Hf2ZrCu9 [No. 166] | r2SCAN | Hf 5d partial density of states at the Fermi level per eV per Hf atom 1.57 | Zr 4d partial density of states at the Fermi level per eV per Zr atom 1.39 | Cu 3d partial density of states at the Fermi level per eV per Cu atom 0.19
Yb2Co12P7 [No. 174] | r2SCAN | Yb 5d partial density of states at the Fermi level per eV per Yb atom 0.19 | Yb 4f partial density of states at the Fermi level per eV per Yb atom 2.29 | Co 3d partial density of states at the Fermi level per eV per Co atom 0.30 | P 3p partial density of states at the Fermi level per eV per P atom 0.10
CaHf2TiN4 [No. 74] | r2SCAN | Ca 3d partial density of states at the Fermi level per eV per Ca atom 0.11 | Hf 5d partial density of states at the Fermi level per eV per Hf atom 0.23 | Ti 3d partial density of states at the Fermi level per eV per Ti atom 1.33 | N 2p partial density of states at the Fermi level per eV per N atom 0.088
Nb4VW3 [Pmmn] | r2SCAN | Nb 4d partial density of states at the Fermi level per eV per Nb atom 0.75 | V 3d partial density of states at the Fermi level per eV per V atom 1.32 | W 5d partial density of states at the Fermi level per eV per W atom 0.55
Mn3Ni12Ga [No. 123] | r2SCAN | Mn 3d partial density of states at the Fermi level per eV per Mn atom 0.16 | Ni 3d partial density of states at the Fermi level per eV per Ni atom 0.43 | Ga 4s partial density of states at the Fermi level per eV per Ga atom 0.046 | Ga 4p partial density of states at the Fermi level per eV per Ga atom 0.18
Y2FeCoSi2 [No. 115] | r2SCAN | Y 4d partial density of states at the Fermi level per eV per Y atom 0.68 | Fe 3d partial density of states at the Fermi level per eV per Fe atom 0.76 | Co 3d partial density of states at the Fermi level per eV per Co atom 0.29 | Si 3p partial density of states at the Fermi level per eV per Si atom 0.19
C49 ZrSi2 | r2SCAN | Zr 4d partial density of states at the Fermi level per eV per Zr atom 0.39 | Si 3p partial density of states at the Fermi level per eV per Si atom 0.096
Pu2Pt2In [No. 127] | r2SCAN | Pu 6d partial density of states at the Fermi level per eV per Pu atom 0.45 | Pu 5f partial density of states at the Fermi level per eV per Pu atom 1.61 | Pt 5d partial density of states at the Fermi level per eV per Pt atom 0.15 | In 5s partial density of states at the Fermi level per eV per In atom 0.039 | In 5p partial density of states at the Fermi level per eV per In atom 0.33
Fe5Al3 [No. 229] | r2SCAN | Fe 3d partial density of states at the Fermi level per eV per Fe atom 0.99 | Al 3p partial density of states at the Fermi level per eV per Al atom 0.26
Ba2Pd4Sn3 [Cmce] | r2SCAN | Ba 5d partial density of states at the Fermi level per eV per Ba atom 0.50 | Pd 4d partial density of states at the Fermi level per eV per Pd atom 0.29 | Sn 5s partial density of states at the Fermi level per eV per Sn atom 0.069 | Sn 5p partial density of states at the Fermi level per eV per Sn atom 0.70
PdPt6B3 [No. 1] | r2SCAN | Pd 4d partial density of states at the Fermi level per eV per Pd atom 0.42 | Pt 5d partial density of states at the Fermi level per eV per Pt atom 0.33 | B 2p partial density of states at the Fermi level per eV per B atom 0.20
Ti2Rh5ZnB2 [No. 127] | r2SCAN | Ti 3d partial density of states at the Fermi level per eV per Ti atom 0.48 | Rh 4d partial density of states at the Fermi level per eV per Rh atom 0.23 | Zn 3d partial density of states at the Fermi level per eV per Zn atom 0.004 | B 2p partial density of states at the Fermi level per eV per B atom 0.074
Tm3Ni6Si2 [No. 229] | r2SCAN | Tm 5d partial density of states at the Fermi level per eV per Tm atom 0.19 | Ni 3d partial density of states at the Fermi level per eV per Ni atom 0.25 | Si 3p partial density of states at the Fermi level per eV per Si atom 0.27
Ce2HfVN5 [No. 36] | r2SCAN | Ce 5d partial density of states at the Fermi level per eV per Ce atom 0.18 | Ce 4f partial density of states at the Fermi level per eV per Ce atom 1.51 | Hf 5d partial density of states at the Fermi level per eV per Hf atom 0.17 | V 3d partial density of states at the Fermi level per eV per V atom 0.59 | N 2p partial density of states at the Fermi level per eV per N atom 0.049
Rh2SbAs [No. 11] | r2SCAN | Rh 4d partial density of states at the Fermi level per eV per Rh atom 0.58 | Sb 5s partial density of states at the Fermi level per eV per Sb atom 0.074 | Sb 5p partial density of states at the Fermi level per eV per Sb atom 0.22 | As 4s partial density of states at the Fermi level per eV per As atom 0.082 | As 4p partial density of states at the Fermi level per eV per As atom 0.25
Y12Co6Al [No. 204] | r2SCAN | Y 4d partial density of states at the Fermi level per eV per Y atom 0.66 | Co 3d partial density of states at the Fermi level per eV per Co atom 0.66 | Al 3p partial density of states at the Fermi level per eV per Al atom 0.32
Hf2NiPt [No. 38] | r2SCAN | Hf 5d partial density of states at the Fermi level per eV per Hf atom 0.60 | Ni 3d partial density of states at the Fermi level per eV per Ni atom 0.22 | Pt 5d partial density of states at the Fermi level per eV per Pt atom 0.10
PbAlIrO6 [No. 163] | r2SCAN | Pb 6s partial density of states at the Fermi level per eV per Pb atom 0.033 | Pb 6p partial density of states at the Fermi level per eV per Pb atom 0.011 | Al 3p partial density of states at the Fermi level per eV per Al atom 0.009 | Ir 5d partial density of states at the Fermi level per eV per Ir atom 0.40 | O 2p partial density of states at the Fermi level per eV per O atom 0.046
Fr2ScTe3 [No. 63] | r²SCAN+rVV10 | Sc 3d partial density of states at the Fermi level per eV per Sc atom 0.12 | Te 5s partial density of states at the Fermi level per eV per Te atom 0.004 | Te 5p partial density of states at the Fermi level per eV per Te atom 0.13
LiRhGa5 [No. 123] | r2SCAN | Rh 4d partial density of states at the Fermi level per eV per Rh atom 0.40 | Ga 4s partial density of states at the Fermi level per eV per Ga atom 0.11 | Ga 4p partial density of states at the Fermi level per eV per Ga atom 0.28
La2PdAl3 [No. 194] | r2SCAN | La 5d partial density of states at the Fermi level per eV per La atom 0.86 | La 4f partial density of states at the Fermi level per eV per La atom 0.082 | Pd 4d partial density of states at the Fermi level per eV per Pd atom 0.22 | Al 3p partial density of states at the Fermi level per eV per Al atom 0.30
Mn2Pd5As [No. 55] | r2SCAN | Mn 3d partial density of states at the Fermi level per eV per Mn atom 0.098 | Pd 4d partial density of states at the Fermi level per eV per Pd atom 0.30 | As 4s partial density of states at the Fermi level per eV per As atom 0.13 | As 4p partial density of states at the Fermi level per eV per As atom 0.48
ScHf3Zr4N8 [No. 166] | r2SCAN | Sc 3d partial density of states at the Fermi level per eV per Sc atom 0.31 | Hf 5d partial density of states at the Fermi level per eV per Hf atom 0.36 | Zr 4d partial density of states at the Fermi level per eV per Zr atom 0.63 | N 2p partial density of states at the Fermi level per eV per N atom 0.10
EuBiO2F [No. 11] | r2SCAN | Eu 5d partial density of states at the Fermi level per eV per Eu atom 0.043 | Eu 4f partial density of states at the Fermi level per eV per Eu atom 3.90 | Bi 6s partial density of states at the Fermi level per eV per Bi atom 0.036 | Bi 6p partial density of states at the Fermi level per eV per Bi atom 0.27 | O 2p partial density of states at the Fermi level per eV per O atom 0.080 | F 2p partial density of states at the Fermi level per eV per F atom 0.030
HfFeRhGa [No. 216] | r2SCAN | Hf 5d partial density of states at the Fermi level per eV per Hf atom 0.052 | Fe 3d partial density of states at the Fermi level per eV per Fe atom 0.13 | Rh 4d partial density of states at the Fermi level per eV per Rh atom 0.12 | Ga 4s partial density of states at the Fermi level per eV per Ga atom 0.002 | Ga 4p partial density of states at the Fermi level per eV per Ga atom 0.053
Dy3AlC [Pm-3m] | r2SCAN | Dy 5d partial density of states at the Fermi level per eV per Dy atom 0.14 | Al 3p partial density of states at the Fermi level per eV per Al atom 0.099 | C 2p partial density of states at the Fermi level per eV per C atom 0.052
LaIn2Ge [P4mm] | r2SCAN | La 5d partial density of states at the Fermi level per eV per La atom 0.42 | La 4f partial density of states at the Fermi level per eV per La atom 0.075 | In 5s partial density of states at the Fermi level per eV per In atom 0.045 | In 5p partial density of states at the Fermi level per eV per In atom 0.21 | Ge 4s partial density of states at the Fermi level per eV per Ge atom 0.010 | Ge 4p partial density of states at the Fermi level per eV per Ge atom 0.18
La3IrAl3Ge2 [P-62m] | r2SCAN | La 5d partial density of states at the Fermi level per eV per La atom 0.47 | La 4f partial density of states at the Fermi level per eV per La atom 0.045 | Ir 5d partial density of states at the Fermi level per eV per Ir atom 0.19 | Al 3p partial density of states at the Fermi level per eV per Al atom 0.14 | Ge 4s partial density of states at the Fermi level per eV per Ge atom 0.008 | Ge 4p partial density of states at the Fermi level per eV per Ge atom 0.071
La5NiGe3 [P63/mcm] | r2SCAN | La 5d partial density of states at the Fermi level per eV per La atom 1.00 | La 4f partial density of states at the Fermi level per eV per La atom 0.088 | Ni 3d partial density of states at the Fermi level per eV per Ni atom 0.20 | Ge 4s partial density of states at the Fermi level per eV per Ge atom 0.019 | Ge 4p partial density of states at the Fermi level per eV per Ge atom 0.25
YbPdSn2 [No. 63] | r2SCAN | Yb 5d partial density of states at the Fermi level per eV per Yb atom 0.32 | Yb 4f partial density of states at the Fermi level per eV per Yb atom 0.79 | Pd 4d partial density of states at the Fermi level per eV per Pd atom 0.17 | Sn 5s partial density of states at the Fermi level per eV per Sn atom 0.059 | Sn 5p partial density of states at the Fermi level per eV per Sn atom 0.25
MnNi2Al5 [I4/mmm] | r2SCAN | Mn 3d partial density of states at the Fermi level per eV per Mn atom 0.34 | Ni 3d partial density of states at the Fermi level per eV per Ni atom 0.26 | Al 3p partial density of states at the Fermi level per eV per Al atom 0.15
Tl2ScPaSe4 [No. 10] | r²SCAN+rVV10 | Tl 6s partial density of states at the Fermi level per eV per Tl atom 0.007 | Tl 6p partial density of states at the Fermi level per eV per Tl atom 0.18 | Sc 3d partial density of states at the Fermi level per eV per Sc atom 0.83 | Pa 6d partial density of states at the Fermi level per eV per Pa atom 0.36 | Pa 5f partial density of states at the Fermi level per eV per Pa atom 1.44 | Se 4p partial density of states at the Fermi level per eV per Se atom 0.056